First-principles data

formula & symmetry & case & theory & vacuum work function [eV] \\
\hline
Ir2Mg2Sr & I4/mmm & (100) surface plane, 6.5 Å film & GGA-PBEsol & 4.00 \\
N2ScZr & R-3m & (11-20) surface plane, 4.8 Å film & r²SCAN & 2.50 \\
CaRh2GaSi & I4mm & (100) surface, 8.2 Å film & HSE & 4.07 \\
CaY4Pt5 & - & (101) film, about 10 Å thick ({510} on the underlying cubic axes) & GGA-PBEsol & 3.72 \\
FO4Rb3 & I4/mmm & (100) surface plane, 10.1 Å film & HSE & 4.06 \\
Ni5Al3 & Pbam & (100) surface, 4.9 Å film & BLYP & 3.86 \\
Al3Ni4Zn & P4/mmm & (110) surface plane, 10.1 Å film & SG4 & 4.74 \\
Sc4SeTe4 & C2/m & (110) surface plane, 7.5 Å film & HSE & 3.72 \\
GeLaRu & P4/nmm & (100) surface plane, 4.3 Å film & HSE & 3.36 \\
Pd2SnTb & Fm-3m & (110) surface plane, 4.7 Å film & GGA-PBEsol & 3.12 \\
Ba2Bi2Sn & P4/mbm & (100) surface plane, 12.6 Å film & DFT-LDA & 3.06 \\
InMg2Rh3 & Cmmm & (100) surface plane, 11.0 Å film & r²SCAN & 4.38 \\
WSb2S & C2/m & (010) surface, 6.4 Å film & r²SCAN & 4.23 \\
Y5Ir2 & - & (001) film, about 7 Å thick, with Ru for the outermost Ir & HSE12+SOC & 3.12 \\
MoTaV & - & (100)-cut slab, about 8 Å thick (on the ordered crystal's own axes), with Ti for the outermost V & GGA-PBEsol & 3.86 \\
LaAu2Ag2 & I4/mmm & (100) surface, 8.0 Å film & r2SCAN+SOC & 3.56 \\
Ca3Ag2 & P4/mbm & (100) surface, 4.0 Å film & r2SCAN+SOC & 2.73 \\
Pt5Al & P-62m & (10-10) surface, 16.6 Å film & r²SCAN & 5.27 \\
AlMoN2 & P3m1 & (11-20) surface plane, 9.0 Å film & MVS & 3.67 \\
LuPPt & P-6m2 & (11-20) surface plane, 4.1 Å film & GGA-PBEsol & 4.18 \\
RhPt4Al5 & P4/m & (101) surface, 11.3 Å film & HSE & 4.62 \\
Ag2Al2Ba & I4/mmm & (100) surface plane, 8.9 Å film & r²SCAN & 3.18 \\
GeNbSc & I4/mmm & (001) surface plane, 7.4 Å film & GGA-PBEsol & 2.99 \\
Ag3Cu & - & (0001)-cut slab, about 9 Å thick & TM & 4.56 \\